Simulation summary

r2SCAN+rVV10 gives Bi2Sb2Se3Te3 [R3m] a lattice constant a of 4.221 Å, a c lattice constant of 60.21 Å, a mass per unit volume of 6.869 g/cm^3 and an average distance from each atom to its closest neighbor of 2.963 Å.